Relaxed structures from a DFT study of these cases:
- an O vacancy with added 2 H near the interface of amorphous SiO2 on amorphous InGaZnO4
- an O vacancy near the interface of amorphous SiO2 on amorphous InGaZnO4

They can include metastable forms and reference structures, such as a clean host or a free molecule. Learned potentials proposed many of the starting structures, and made any amorphous part.

A periodic cell (Ga20H2In20O149Si35Zn20, charge +2), relaxed in r2SCAN:
246
Lattice="11 0 0 0 11 0 0 0 26.3236" pbc="T T T"
O 6.829 4.596 0.026
Si 9.088 10.005 0.072
O 6.715 1.911 0.398
O 1.574 7.542 0.38
O 9.599 0.415 0.549
O 4.61 3.712 0.527
Zn 8.841 2.115 0.602
Ga 6.225 0.186 0.674
O 2.186 2.549 0.749
Zn 0.339 5.827 0.679
O 2.191 10.506 0.703
In 5.18 5.785 0.762
O 9.419 6.093 1.078
O 6.277 7.546 1.196
O 9.52 8.928 1.293
Ga 1.719 8.922 1.617
Zn 2.974 3.915 2.037
H 9.876 9.438 2.035
In 2.011 1.053 2.204
O 9.046 3.215 2.181
O 1.011 4.758 2.246
In 8.07 7.143 2.159
O 6.133 10.74 2.443
O 4.329 5.359 2.648
O 3.087 8.37 2.716
Zn 4.896 9.236 2.738
Ga 10.698 3.522 2.869
O 0.86 9.902 2.968
O 6.025 2.801 3.135
O 0.376 1.837 3.195
O 3.559 10.889 3.241
H 10.917 7.13 3.366
Zn 7.885 2.426 3.471
O 3.099 2.531 3.459
Ga 5.647 4.5 3.71
O 8.202 8.492 3.73
O 7.147 5.653 3.754
Zn 3.806 6.907 3.83
Zn 7.463 10.247 3.9
In 5.08 1.155 3.992
Zn 0.777 5.759 4.123
Ga 2.317 9.857 4.163
O 8.591 0.788 4.261
O 5.261 8.117 4.354
O 10.406 4.363 4.548
In 10.657 0.598 4.721
In 10.04 8.04 4.74
O 2.482 6.082 4.922
Zn 6.905 7.375 5.099
Ga 2.621 2.174 5.223
O 6.168 10.823 5.248
O 1.798 0.489 5.314
O 4.879 4.601 5.398
In 8.466 4.858 5.397
O 7.334 3.115 5.526
O 2.739 8.938 5.646
O 10.688 9.732 5.637
O 8.666 6.862 5.836
O 4.332 1.865 5.88
Zn 5.086 9.275 6.024
O 0.264 6.887 6.1
O 1.92 3.548 6.262
Ga 3.261 4.949 6.299
In 7.976 1.225 6.408
O 10.16 1.794 6.365
Zn 10.932 3.578 6.503
Ga 1.963 7.479 6.512
Ga 5.697 3.494 6.719
O 6.298 7.921 7.022
O 9.493 4.722 7.303
In 2.081 10.424 7.258
O 8.296 10.413 7.345
O 3.121 6.374 7.433
Ga 10.086 6.548 7.544
Zn 10.152 9.717 7.549
O 6.186 1.805 7.6
O 6.665 4.889 7.62
O 4.277 10.125 7.581
Ga 4.551 0.949 7.683
O 4.057 3.871 7.858
Ga 7.604 8.825 7.962
O 2.762 1.271 8.07
O 1.589 8.553 8.098
O 9.298 8.064 8.255
Zn 10.37 1.555 8.44
Ga 2.425 3.018 8.438
Zn 5.714 6.592 8.424
O 0.373 10.915 8.423
O 8.521 2.191 8.471
Ga 7.994 4.013 8.63
O 0.567 3.203 8.717
O 0.452 6.062 8.768
Ga 6.821 1.485 9.448
In 2.323 6.958 9.402
O 4.373 7.647 9.506
O 6.912 9.162 9.635
O 5.032 0.728 9.669
Ga 10.807 4.621 9.7
In 4.806 9.614 9.824
O 6.64 3.315 9.919
Zn 4.856 4.099 9.863
O 8.976 4.937 9.914
Zn 0.93 9.684 10.028
O 3.137 3.026 10.213
O 6.305 6.128 10.412
O 3.524 5.541 10.566
O 2.851 10.147 10.735
O 10.321 10.442 10.822
O 7.661 0.726 10.884
In 3.146 1.146 11.034
In 8.393 9.69 11.007
O 1.388 8.022 11.052
Ga 7.951 5.864 11.222
O 0.565 4.98 11.338
Ga 4.798 6.739 11.335
O 9.773 2.577 11.407
Zn 2.39 4.265 11.534
O 8.969 7.333 11.665
Ga 10.588 0.967 11.865
In 7.742 2.657 11.871
O 1.285 1.679 11.982
O 4.786 8.538 12.022
O 5.685 2.527 12.333
In 0.149 6.934 12.344
Zn 10.575 3.877 12.638
O 7.604 4.662 12.578
In 2.705 8.954 12.742
O 7.602 9.501 12.912
O 3.594 1.126 13.092
O 4.577 5.754 13.072
O 9.912 0.086 13.399
O 2.196 6.89 13.363
Si 5.107 1.56 13.541
O 2.473 4.192 13.461
Ga 5.759 9.217 13.548
O 5.928 0.157 13.644
O 10.231 5.541 13.643
Zn 8.519 7.89 13.582
O 10.42 8.426 13.671
O 1.365 10.21 13.717
Zn 7.9 0.21 13.886
In 5.959 4.251 13.91
Si 3.122 5.654 13.896
In 1.907 2.077 14.035
O 8.211 2.128 14.028
O 10.849 2.707 14.144
Si 10.837 9.923 14.126
O 6.599 7.738 14.381
O 4.06 9.226 14.497
O 5.103 2.562 14.78
Si 9.463 2.587 14.991
Si 9.752 5.498 15.191
O 8.636 6.69 15.39
O 9.087 4.069 15.535
O 3.418 5.677 15.482
O 6.362 5.303 15.561
Si 6.977 6.749 15.625
O 10.373 10.063 15.688
O 2.05 2.048 16.017
O 0.024 5.745 16.135
Si 4.028 9.709 16.07
O 9.719 1.582 16.225
O 5.37 10.597 16.234
O 7.887 10.802 16.383
O 2.723 10.549 16.486
Si 9.498 0.033 16.636
Si 3.573 5.138 17.014
O 6.628 7.441 17.037
O 4.368 3.755 17.057
O 4.191 8.482 17.093
Si 6.499 0.2 17.195
Si 2.441 1.016 17.166
O 6.297 1.796 17.344
O 2.07 4.975 17.622
Si 0.555 5.538 17.637
Si 4.956 2.538 17.913
Si 5.236 7.525 17.871
O 3.778 1.428 18.008
O 4.436 6.132 17.965
O 9.882 10.767 18.169
O 1.249 0.907 18.261
O 0.539 7.013 18.314
O 10.557 4.558 18.468
O 6.465 10.538 18.673
Si 10.874 0.701 19.06
O 10.026 2.069 19.282
O 5.709 8.102 19.321
O 5.398 3.098 19.38
O 2.58 8.165 19.602
Si 10.311 3.583 19.733
Si 1.164 7.384 19.741
Si 5.868 9.635 19.868
O 4.352 10.01 20.335
O 3.13 3.917 20.368
O 0.176 0.003 20.482
O 1.429 6.011 20.548
O 0.643 3.496 20.63
Si 4.715 3.845 20.619
O 0.17 8.352 20.577
O 9.126 4.149 20.72
O 5.194 5.388 20.815
Si 3.318 8.887 20.857
Si 1.796 4.52 21.015
O 6.765 9.822 21.199
Si 0.577 9.719 21.361
O 4.031 7.708 21.741
O 2.164 9.642 21.712
O 5.012 3.042 21.995
Si 4.98 6.434 22.022
Si 8.835 3.971 22.297
O 6.464 6.937 22.389
O 7.594 2.983 22.542
O 1.932 4.593 22.622
Si 6.721 10.353 22.743
O 10.807 9.792 22.774
O 6.074 0.833 22.879
O 8.891 7.983 22.885
Si 6.133 2.433 22.972
O 10.183 3.486 23.051
O 8.482 5.377 23.108
Si 7.801 6.861 23.239
O 8.284 10.528 23.197
O 4.34 5.598 23.298
Si 9.416 9.416 23.454
O 5.947 9.332 23.707
Si 2.873 5.102 23.799
O 5.793 2.919 24.495
O 2.206 6.45 24.464
Si 10.546 3.495 24.627
O 2.913 3.848 24.846
O 0.718 2.423 24.9
O 7.483 6.939 24.853
O 2.779 9.178 24.934
O 2.98 1.041 25.058
O 9.678 9.316 25.064
O 10.842 4.994 25.261
Si 2.245 2.479 25.443
O 9.119 3.187 25.374
Si 2.686 7.621 25.446
In 6.055 8.464 25.519
In 8.656 5.297 25.649
Si 3.19 10.566 25.713
O 4.217 7.26 25.917
Si 5.949 3.223 26.07
O 4.74 10.36 26.226
O 7.439 9.974 26.286

A periodic cell (Ga20H2In20O149Si35Zn20, charge +2), relaxed in r2SCAN:
246
Lattice="11 0 0 0 11 0 0 0 26.3236" pbc="T T T"
O 6.827 4.609 0.052
Si 9.069 10.006 0.082
O 6.698 1.916 0.414
O 1.604 7.517 0.406
O 4.603 3.729 0.53
O 9.574 0.415 0.564
Zn 8.832 2.12 0.621
Ga 6.215 0.188 0.697
O 2.192 2.565 0.745
Zn 0.33 5.815 0.696
O 2.176 10.499 0.719
In 5.181 5.796 0.782
O 9.405 6.098 1.067
O 6.234 7.609 1.282
O 9.479 8.921 1.296
Ga 1.784 8.896 1.641
H 9.894 9.405 2.025
Zn 2.966 3.938 2.051
In 2.042 1.083 2.206
O 9.044 3.214 2.201
In 8.073 7.116 2.191
O 1.002 4.742 2.251
O 6.147 10.68 2.452
Zn 5.114 8.992 2.607
O 4.351 5.354 2.664
O 3.209 8.37 2.687
Ga 10.708 3.486 2.878
O 0.882 9.759 3.022
O 0.354 1.779 3.16
O 6.025 2.756 3.151
O 3.542 10.939 3.21
H 10.893 7.054 3.363
Zn 7.893 2.406 3.493
O 3.063 2.582 3.479
Ga 5.661 4.464 3.716
O 7.172 5.614 3.749
O 8.226 8.471 3.75
Zn 3.828 6.901 3.865
Zn 7.495 10.227 3.917
In 5.105 1.086 4
Ga 2.396 9.84 4.142
Zn 0.788 5.724 4.15
O 8.613 0.771 4.278
O 5.318 8.065 4.373
O 10.437 4.313 4.567
In 10.684 0.574 4.736
In 10.089 8.035 4.724
O 2.503 6.054 4.926
Zn 6.949 7.346 5.141
Ga 2.646 2.16 5.233
O 1.819 0.473 5.318
O 6.202 10.787 5.27
O 4.904 4.579 5.406
In 8.497 4.83 5.398
O 7.36 3.094 5.531
O 2.793 8.917 5.632
O 10.685 9.72 5.665
O 8.716 6.834 5.831
O 4.354 1.832 5.875
Zn 5.106 9.245 6.029
O 0.3 6.874 6.09
O 1.947 3.528 6.296
Ga 3.29 4.93 6.311
In 8.002 1.205 6.424
O 10.185 1.767 6.382
Zn 10.955 3.55 6.533
Ga 1.998 7.467 6.508
Ga 5.726 3.481 6.728
O 6.327 7.905 7.044
O 9.516 4.704 7.311
In 2.101 10.412 7.254
O 3.159 6.365 7.434
O 8.314 10.414 7.4
Ga 10.106 6.536 7.528
O 6.207 1.792 7.603
O 6.69 4.88 7.622
Zn 10.172 9.699 7.574
O 4.297 10.108 7.587
Ga 4.572 0.932 7.685
O 4.087 3.853 7.865
Ga 7.624 8.815 7.989
O 2.783 1.256 8.075
O 1.612 8.539 8.079
O 9.316 8.042 8.259
Ga 2.441 3.004 8.434
Zn 5.727 6.581 8.436
O 0.401 10.898 8.44
Zn 10.386 1.534 8.463
O 8.54 2.183 8.483
Ga 8.014 4.006 8.638
O 0.58 3.188 8.729
O 0.474 6.049 8.755
In 2.335 6.954 9.4
Ga 6.839 1.476 9.452
O 4.382 7.644 9.516
O 5.049 0.719 9.674
Ga 10.822 4.618 9.698
O 6.925 9.141 9.66
In 4.821 9.609 9.834
O 6.655 3.307 9.923
Zn 4.869 4.09 9.869
O 8.99 4.937 9.92
Zn 0.944 9.693 10.046
O 3.147 3.021 10.215
O 6.311 6.116 10.418
O 3.533 5.536 10.569
O 2.864 10.145 10.749
O 10.328 10.446 10.831
O 7.67 0.721 10.898
In 3.157 1.145 11.039
O 1.393 8.021 11.048
In 8.403 9.688 11.024
Ga 7.96 5.863 11.225
O 0.573 4.981 11.339
Ga 4.804 6.734 11.339
O 9.779 2.577 11.414
Zn 2.397 4.262 11.534
O 8.974 7.333 11.672
Ga 10.595 0.97 11.875
In 7.747 2.656 11.876
O 1.294 1.677 11.986
O 4.794 8.533 12.031
O 5.69 2.53 12.339
In 0.155 6.936 12.344
Zn 10.581 3.88 12.639
O 7.612 4.663 12.583
In 2.712 8.955 12.749
O 7.61 9.498 12.928
O 3.599 1.127 13.099
O 4.582 5.752 13.078
O 9.918 0.087 13.408
O 2.201 6.89 13.363
Si 5.113 1.561 13.546
O 2.477 4.192 13.463
O 5.934 0.158 13.646
O 10.237 5.543 13.646
Zn 8.525 7.885 13.592
Ga 5.764 9.217 13.556
O 10.426 8.425 13.676
O 1.371 10.208 13.726
Zn 7.904 0.211 13.893
In 5.967 4.251 13.914
Si 3.126 5.653 13.899
In 1.912 2.08 14.038
O 8.216 2.129 14.033
O 10.854 2.709 14.145
Si 10.842 9.922 14.134
O 6.598 7.736 14.391
O 4.062 9.23 14.504
O 5.112 2.562 14.787
Si 9.468 2.588 14.993
Si 9.755 5.498 15.193
O 8.638 6.689 15.393
O 9.092 4.07 15.538
O 3.417 5.678 15.487
O 6.365 5.3 15.569
Si 6.979 6.748 15.633
O 10.373 10.061 15.696
O 2.052 2.05 16.021
O 0.026 5.746 16.138
Si 4.03 9.716 16.075
O 9.725 1.584 16.228
O 5.368 10.61 16.234
O 7.887 10.808 16.388
O 2.723 10.551 16.497
Si 9.499 0.037 16.64
Si 3.571 5.142 17.019
O 6.633 7.438 17.047
O 4.366 3.76 17.066
O 4.2 8.491 17.099
Si 6.498 0.207 17.197
Si 2.439 1.02 17.173
O 6.297 1.803 17.352
O 2.069 4.98 17.629
Si 0.554 5.544 17.641
Si 4.954 2.541 17.921
Si 5.239 7.528 17.877
O 3.776 1.431 18.016
O 4.434 6.139 17.97
O 9.88 10.776 18.176
O 1.245 0.918 18.267
O 0.536 7.021 18.313
O 10.554 4.567 18.475
O 6.46 10.541 18.672
Si 10.87 0.713 19.067
O 10.019 2.079 19.292
O 5.71 8.105 19.328
O 5.395 3.099 19.39
O 2.575 8.173 19.604
Si 10.307 3.595 19.742
Si 1.159 7.393 19.741
Si 5.865 9.641 19.869
O 4.35 10.014 20.341
O 3.126 3.928 20.371
O 0.172 0.013 20.489
O 1.421 6.02 20.549
O 0.639 3.503 20.636
Si 4.711 3.852 20.624
O 0.163 8.361 20.576
O 9.128 4.171 20.733
O 5.194 5.394 20.815
Si 3.313 8.892 20.861
Si 1.791 4.53 21.017
O 6.768 9.84 21.195
Si 0.571 9.726 21.364
O 4.024 7.711 21.744
O 2.158 9.647 21.715
O 5.004 3.055 22.006
Si 4.975 6.438 22.023
Si 8.832 3.987 22.308
O 6.46 6.941 22.392
O 7.587 3.002 22.541
O 1.927 4.605 22.623
Si 6.717 10.369 22.739
O 10.8 9.793 22.777
O 6.073 0.85 22.884
O 8.879 7.989 22.907
Si 6.13 2.449 22.979
O 10.176 3.496 23.063
O 8.473 5.386 23.142
O 8.279 10.538 23.2
O 4.34 5.6 23.297
Si 7.784 6.873 23.259
Si 9.41 9.426 23.463
O 5.934 9.345 23.692
Si 2.876 5.096 23.799
O 5.805 2.938 24.506
O 2.214 6.438 24.481
Si 10.541 3.494 24.638
O 2.92 3.831 24.83
O 0.713 2.421 24.905
O 7.451 6.952 24.875
O 2.778 9.167 24.951
O 2.969 1.031 25.068
O 9.671 9.33 25.071
O 10.839 4.991 25.272
Si 2.242 2.476 25.442
O 9.113 3.185 25.386
Si 2.695 7.609 25.459
In 6.035 8.492 25.509
In 8.65 5.296 25.641
Si 3.177 10.56 25.731
O 4.238 7.26 25.916
Si 5.944 3.234 26.083
O 4.733 10.359 26.234
O 7.42 9.98 26.276

A periodic cell (Ga20H2In20O149Si35Zn20, charge +2), relaxed in r2SCAN:
246
Lattice="11 0 0 0 11 0 0 0 26.3236" pbc="T T T"
O 6.845 4.539 0.048
O 4.769 10.332 0.014
Si 9.291 10.002 0.104
O 7.624 9.817 0.2
O 6.793 1.827 0.38
O 1.525 7.592 0.377
O 9.675 0.472 0.502
O 4.653 3.573 0.513
Zn 8.867 2.132 0.615
Ga 6.339 0.1 0.721
In 5.077 5.66 0.669
Zn 0.303 5.953 0.686
O 2.141 10.55 0.748
O 2.133 2.633 0.819
O 9.372 6.163 1.129
O 6.201 7.391 1.196
O 10.18 9.024 1.19
Ga 1.295 9.05 1.584
H 9.7 9.018 2.062
O 8.972 3.256 2.192
Zn 2.761 3.978 2.152
In 1.961 1.098 2.254
O 0.908 4.846 2.28
In 7.877 6.912 2.291
O 6.103 10.695 2.478
O 4.191 5.339 2.593
O 2.778 8.459 2.734
Zn 4.7 9.296 2.678
Ga 10.607 3.601 2.894
O 5.973 2.755 3.139
O 0.804 10.198 3.058
O 0.359 1.975 3.259
O 8.517 8.666 3.253
O 3.545 10.912 3.281
H 0.042 7.274 3.402
Zn 7.845 2.435 3.494
O 3.067 2.571 3.507
Ga 5.472 4.428 3.659
O 6.977 5.579 3.741
Zn 3.621 6.942 3.687
Zn 7.467 10.173 3.86
In 5.093 1.104 4.026
Zn 0.691 5.839 4.135
Ga 2.277 9.85 4.147
O 8.546 0.778 4.263
O 5.132 8.108 4.263
O 10.305 4.453 4.567
In 10.644 0.585 4.655
In 9.97 8.093 4.717
O 2.418 6.106 4.929
Zn 6.603 7.261 5.139
O 6.172 10.727 5.243
Ga 2.601 2.176 5.255
O 1.777 0.513 5.361
O 4.827 4.61 5.389
In 8.36 4.908 5.443
O 7.303 3.111 5.525
O 8.441 6.967 5.557
O 2.702 8.959 5.662
O 10.631 9.752 5.661
O 4.333 1.869 5.897
Zn 4.985 9.284 6.002
O 0.172 6.921 6.124
O 10.147 1.802 6.331
O 1.891 3.559 6.3
Ga 3.22 4.971 6.294
In 7.981 1.221 6.394
Zn 10.876 3.601 6.44
Ga 1.906 7.494 6.504
Ga 5.655 3.472 6.699
O 6.195 7.912 7.028
O 9.464 4.8 7.281
In 2.038 10.439 7.263
O 3.062 6.386 7.433
O 8.254 10.429 7.393
O 6.178 1.788 7.595
O 6.659 4.898 7.568
Zn 10.11 9.722 7.559
O 4.239 10.128 7.599
Ga 4.532 0.947 7.71
Ga 10.152 6.544 7.653
O 4.048 3.885 7.858
Ga 7.54 8.824 7.924
O 2.744 1.279 8.095
O 1.537 8.551 8.109
O 9.23 8.033 8.181
Zn 10.363 1.57 8.399
O 8.517 2.224 8.45
Ga 2.396 3.034 8.421
O 0.337 10.916 8.436
Zn 5.694 6.58 8.454
Ga 7.972 4.034 8.619
O 0.538 3.201 8.725
O 0.464 6.033 8.848
Ga 6.821 1.496 9.426
In 2.324 6.971 9.415
O 4.359 7.65 9.519
O 6.892 9.142 9.622
O 5.026 0.735 9.68
Ga 10.795 4.569 9.76
In 4.793 9.619 9.829
O 6.625 3.33 9.898
Zn 4.829 4.086 9.862
O 8.968 4.947 9.903
Zn 0.92 9.689 10.039
O 3.109 3.037 10.207
O 6.305 6.14 10.412
O 3.526 5.543 10.577
O 2.842 10.151 10.738
O 10.311 10.434 10.84
O 7.668 0.739 10.858
In 3.131 1.154 11.022
In 8.374 9.697 10.986
O 1.387 8.027 11.067
Ga 7.951 5.875 11.222
Ga 4.797 6.739 11.348
O 9.778 2.596 11.407
O 0.561 4.971 11.378
Zn 2.393 4.27 11.549
O 8.973 7.339 11.662
Ga 10.581 0.973 11.863
In 7.742 2.663 11.861
O 1.279 1.678 11.987
O 4.786 8.543 12.029
O 5.693 2.53 12.324
In 0.154 6.938 12.36
O 7.608 4.666 12.57
Zn 10.566 3.883 12.675
In 2.709 8.961 12.755
O 7.602 9.516 12.898
O 3.6 1.134 13.079
O 4.587 5.759 13.079
O 9.915 0.101 13.408
O 2.205 6.893 13.374
Si 5.112 1.567 13.533
O 2.484 4.194 13.472
Zn 8.524 7.907 13.578
Ga 5.765 9.226 13.552
O 5.932 0.166 13.658
O 10.223 5.557 13.66
O 10.421 8.439 13.675
O 1.37 10.22 13.723
Zn 7.904 0.22 13.89
In 5.973 4.257 13.916
Si 3.133 5.656 13.906
In 1.911 2.073 14.035
O 8.216 2.142 14.028
Si 10.84 9.935 14.13
O 10.854 2.711 14.163
O 6.622 7.75 14.381
O 4.073 9.233 14.509
O 5.111 2.57 14.772
Si 9.462 2.594 15.003
Si 9.757 5.509 15.213
O 8.649 6.705 15.418
O 9.089 4.078 15.546
O 3.438 5.681 15.49
O 6.377 5.317 15.559
Si 6.99 6.763 15.632
O 10.385 10.073 15.693
O 2.083 2.061 16.013
O 0.041 5.74 16.144
Si 4.041 9.709 16.085
O 9.714 1.588 16.235
O 5.39 10.582 16.268
O 7.899 10.795 16.4
O 2.742 10.562 16.491
Si 9.508 0.038 16.646
Si 3.597 5.132 17.018
O 6.627 7.458 17.038
O 4.403 3.756 17.053
O 4.183 8.475 17.102
Si 6.519 0.191 17.227
Si 2.463 1.03 17.168
O 6.314 1.788 17.366
O 2.095 4.955 17.621
Si 0.585 5.532 17.642
Si 4.978 2.545 17.927
Si 5.239 7.527 17.88
O 3.793 1.442 18.02
O 4.452 6.127 17.975
O 1.262 0.926 18.25
O 9.9 10.774 18.176
O 0.586 7.006 18.315
O 10.585 4.56 18.478
O 6.508 10.537 18.71
Si 10.895 0.714 19.059
O 10.05 2.079 19.288
O 5.721 8.1 19.327
O 5.417 3.124 19.387
O 2.618 8.157 19.61
Si 10.344 3.588 19.747
Si 1.2 7.381 19.746
Si 5.893 9.625 19.893
O 4.376 10.021 20.334
O 3.162 3.933 20.407
O 0.21 0.016 20.474
O 0.677 3.498 20.643
Si 4.75 3.864 20.64
O 1.451 6.016 20.571
O 0.2 8.363 20.558
O 9.163 4.156 20.73
O 5.226 5.407 20.845
Si 3.346 8.896 20.861
Si 1.821 4.527 21.047
O 6.764 9.762 21.248
Si 0.607 9.727 21.345
O 2.19 9.655 21.705
O 4.061 7.732 21.759
O 5.069 3.051 22.003
Si 5.001 6.454 22.051
Si 8.871 3.971 22.307
O 6.477 6.97 22.429
O 7.656 2.945 22.535
O 1.951 4.602 22.656
O 10.834 9.796 22.75
Si 6.753 10.337 22.78
O 6.096 0.814 22.851
O 8.917 7.982 22.909
Si 6.188 2.411 22.961
O 10.224 3.522 23.073
O 8.481 5.371 23.095
O 8.322 10.536 23.194
O 4.349 5.626 23.323
Si 7.827 6.857 23.255
Si 9.454 9.423 23.447
Si 2.87 5.163 23.829
O 6.027 9.363 23.831
O 2.195 6.529 24.443
O 5.866 2.877 24.489
Si 10.586 3.538 24.649
O 0.781 2.485 24.913
O 2.928 3.947 24.925
O 7.514 6.914 24.872
O 2.799 9.236 24.993
O 9.765 9.345 25.041
O 3.055 1.107 25.192
O 10.841 5.045 25.292
O 9.162 3.207 25.392
Si 2.288 2.551 25.518
Si 2.662 7.672 25.477
In 6.112 8.407 25.603
In 8.66 5.296 25.703
Si 3.214 10.599 25.814
O 4.185 7.251 25.932
Si 6.008 3.14 26.069

A periodic cell (Ga20H2In20O149Si35Zn20, charge +4), relaxed in r2SCAN:
246
Lattice="11 0 0 0 11 0 0 0 26.3236" pbc="T T T"
O 6.822 4.621 0.097
O 7.598 9.861 0.133
Si 9.255 10.035 0.081
O 6.75 1.896 0.334
O 1.48 7.617 0.325
O 9.663 0.483 0.54
Zn 8.829 2.14 0.529
O 4.617 3.657 0.522
Ga 6.325 0.164 0.649
O 2.094 2.577 0.732
In 5.101 5.75 0.719
Zn 0.33 5.892 0.705
O 2.114 10.483 0.678
O 9.372 6.174 1.161
O 10.108 9.034 1.208
O 6.146 7.58 1.369
Ga 1.083 9.094 1.455
Zn 2.895 3.841 1.999
In 1.893 1.029 2.143
O 8.957 3.193 2.149
H 9.645 9.012 2.104
O 0.954 4.821 2.325
In 7.889 6.885 2.365
O 6.268 10.755 2.425
O 4.198 5.277 2.6
Zn 5.188 9.11 2.636
Ga 10.596 3.57 2.807
O 2.125 8.059 2.894
O 0.829 10.276 2.988
O 5.977 2.65 3.129
O 3.677 10.442 3.126
H 1.498 7.394 3.211
O 0.418 2 3.268
O 3.179 2.293 3.343
O 8.65 8.623 3.336
Zn 7.847 2.33 3.445
Ga 5.504 4.323 3.626
O 6.99 5.474 3.691
Zn 3.701 6.86 3.682
In 5.023 0.946 3.905
Zn 7.538 10.168 3.885
Ga 2.259 9.827 4.136
O 5.152 7.968 4.229
O 8.608 0.741 4.301
O 10.225 4.32 4.511
Zn 0.86 5.291 4.495
In 10.704 0.581 4.638
O 2.47 6.145 4.935
Ga 2.644 2.157 5.147
In 9.674 8.208 5.146
O 6.112 10.597 5.153
O 1.877 0.465 5.284
Zn 6.391 6.923 5.281
O 4.899 4.662 5.363
In 8.373 4.77 5.413
O 7.292 3.012 5.529
O 8.29 6.814 5.558
O 2.773 8.917 5.621
O 10.857 9.731 5.677
O 4.376 1.854 5.811
O 1.812 3.666 5.838
O 0.147 6.83 5.958
Zn 4.954 9.214 5.981
Ga 3.253 4.929 6.298
In 8.041 1.182 6.431
O 10.222 1.681 6.387
Ga 1.914 7.464 6.434
Zn 10.93 3.457 6.549
Ga 5.641 3.392 6.663
O 6.127 7.812 7.062
O 8.331 10.209 7.071
O 9.5 4.693 7.246
In 2.047 10.39 7.235
O 3.061 6.369 7.416
O 6.184 1.703 7.602
O 6.642 4.801 7.569
Ga 10.202 6.418 7.598
Zn 10.191 9.69 7.634
O 4.227 10.088 7.599
Ga 4.518 0.906 7.673
O 3.938 3.814 7.699
Ga 7.536 8.734 7.864
O 2.732 1.288 7.996
O 9.267 7.948 7.969
O 1.471 8.485 8.003
O 8.543 2.143 8.439
Zn 10.402 1.517 8.489
Zn 5.629 6.436 8.491
O 0.399 10.878 8.497
Ga 2.514 2.994 8.59
Ga 7.968 3.964 8.622
O 0.625 3.18 8.699
O 0.503 5.953 8.787
In 2.324 6.954 9.387
Ga 6.769 1.441 9.451
O 4.361 7.62 9.539
O 6.953 9.181 9.55
O 4.983 0.702 9.682
Ga 10.797 4.532 9.752
O 8.971 4.963 9.847
In 4.812 9.59 9.827
O 6.704 3.265 9.927
Zn 0.916 9.713 10.138
O 3.21 3 10.316
O 6.255 6.021 10.46
Zn 5.001 3.953 10.553
O 3.509 5.527 10.639
O 2.846 10.117 10.783
O 10.279 10.481 10.835
O 7.632 0.708 10.878
O 1.361 8.003 11.014
In 8.361 9.687 11.044
In 3.124 1.103 11.121
Ga 7.956 5.864 11.207
O 9.77 2.612 11.363
O 0.526 4.978 11.369
Ga 4.771 6.752 11.373
Zn 2.339 4.279 11.579
O 8.922 7.367 11.639
Ga 10.575 1.002 11.891
In 7.739 2.607 11.889
O 1.272 1.708 11.992
O 4.823 8.56 12.025
O 5.589 2.614 12.201
In 0.168 6.961 12.368
O 7.644 4.639 12.559
Zn 10.466 3.938 12.661
In 2.736 8.964 12.795
O 7.614 9.547 12.965
O 4.623 5.757 13.097
O 3.574 1.213 13.159
O 2.237 6.91 13.348
O 9.904 0.133 13.419
O 5.935 0.253 13.549
Si 5.109 1.653 13.491
O 2.481 4.228 13.496
Zn 8.521 7.909 13.599
O 10.411 8.468 13.645
Ga 5.779 9.268 13.564
O 10.191 5.614 13.652
O 1.362 10.229 13.688
Si 3.159 5.675 13.92
Zn 7.884 0.23 14.023
O 8.202 2.169 14.027
In 6.084 4.364 14.007
In 1.874 2.155 14.072
O 10.822 2.762 14.127
Si 10.837 9.959 14.124
O 6.614 7.769 14.4
O 4.091 9.28 14.504
O 5.239 2.649 14.723
Si 9.45 2.64 15.001
Si 9.762 5.559 15.223
O 8.671 6.77 15.444
O 9.069 4.129 15.524
O 3.462 5.736 15.495
O 6.412 5.392 15.668
Si 7.014 6.848 15.693
O 10.391 10.098 15.689
O 2.072 2.138 16.039
O 0.068 5.761 16.121
Si 4.054 9.777 16.084
O 9.733 1.628 16.214
O 5.412 10.65 16.209
O 7.906 10.858 16.351
O 2.753 10.636 16.462
Si 9.523 0.079 16.639
O 4.418 3.805 17.038
Si 3.617 5.188 17.029
O 6.651 7.575 17.075
O 4.205 8.561 17.119
Si 6.521 0.244 17.206
Si 2.461 1.088 17.178
O 6.321 1.839 17.351
O 2.113 5.012 17.621
Si 0.601 5.584 17.634
Si 4.987 2.597 17.926
Si 5.249 7.603 17.906
O 3.802 1.492 18.016
O 4.477 6.193 17.969
O 9.889 10.831 18.172
O 1.257 0.962 18.25
O 0.599 7.068 18.284
O 10.586 4.621 18.459
O 6.494 10.572 18.677
Si 10.884 0.774 19.06
O 10.036 2.142 19.27
O 5.43 3.176 19.38
O 5.718 8.158 19.363
O 2.624 8.211 19.605
Si 10.334 3.653 19.73
Si 1.199 7.443 19.724
Si 5.893 9.694 19.9
O 3.162 4.001 20.359
O 4.377 10.076 20.355
O 0.192 0.08 20.478
O 1.435 6.071 20.546
O 0.194 8.425 20.529
O 0.671 3.55 20.618
Si 4.744 3.918 20.622
O 9.157 4.24 20.716
O 5.233 5.456 20.843
Si 3.341 8.946 20.866
Si 1.817 4.582 21.006
O 6.781 9.876 21.242
Si 0.598 9.781 21.329
O 2.178 9.705 21.7
O 4.039 7.77 21.77
O 5.035 3.096 21.989
Si 4.991 6.498 22.047
Si 8.852 4.049 22.287
O 6.458 7.03 22.447
O 7.63 3.033 22.511
O 1.958 4.639 22.616
O 10.821 9.838 22.737
Si 6.748 10.417 22.783
O 6.103 0.897 22.907
O 8.898 8.029 22.947
Si 6.169 2.498 22.953
O 10.209 3.592 23.044
O 8.464 5.428 23.137
O 8.311 10.583 23.244
O 4.363 5.648 23.323
Si 7.8 6.913 23.279
Si 9.453 9.472 23.45
Si 2.894 5.133 23.799
O 5.986 9.43 23.8
O 5.847 3.015 24.475
O 2.224 6.463 24.492
Si 10.553 3.559 24.617
O 2.93 3.869 24.847
O 0.719 2.468 24.86
O 7.471 6.968 24.909
O 2.82 9.202 24.928
O 9.8 9.388 25.048
O 3.005 1.059 25.118
O 9.111 3.248 25.345
O 10.832 5.039 25.32
Si 2.239 2.503 25.422
Si 2.655 7.66 25.463
In 6.07 8.477 25.564
In 8.654 5.34 25.695
Si 3.205 10.567 25.746
O 4.186 7.303 25.993
Si 5.972 3.228 26.057
O 4.76 10.358 26.305
